DFT results

compound  symmetry  system  method  result
tetragonal Tm₂PdPtAs₂  P4̄m2  -  DFT-PBEsol  magnetization M 0.55 μ_B/atom
monoclinic SrNiCuAu  Pm  (100) in-plane biaxial strain of -0.5%  DFT (LDA)  volume 19.6 Å3/atom